First-principles data

When a two-dimensional (2D) nanosheet of HfTiSiGeTe8 is calculated with DFT (PBE), the calculated electronic band gap is 0.57 eV. We ran HSE06@PBE on SrSnHf2O6 (space group P4/mmm) (at 6 GPa) and found that its calculated electronic band gap is 4.16 eV. We ran rev-vdW-DF2 on NaSbF4 (sodium tetrafluoroantimonate) (space group R-3m) and found that its calculated electronic band gap is 3.76 eV. Experiment gives BiNbO4 (phase not stated) a band gap of 2.6 eV. We ran HSEsol on BiNbO4 (space group Cmmm) and found that its calculated electronic band gap is 2.20 eV. We ran DFT (PBE) on Sc2GaAlN4 (space group P3m1) (+1.6% biaxial strain in the (0001) plane, other dimensions held) and found that its calculated electronic band gap is 2.52 eV. As measured, unstrained AgGaO2 (α, delafossite, R-3m) has a band gap of 2.38 eV. When AgGaO2 (silver gallium oxide) (space group P63/mmc) (on the lattice of AgAlO2) is calculated with DFT (PBEsol), the calculated electronic band gap is 0.94 eV. When ZnGeO2 (space group Cmc21) (at 1.5 GPa) is calculated with DFT-LDA, the calculated electronic band gap is 1.52 eV. When Ga2AlSb3 (space group I-4m2) is calculated with HSE06@PBE, the calculated electronic band gap is 1.02 eV.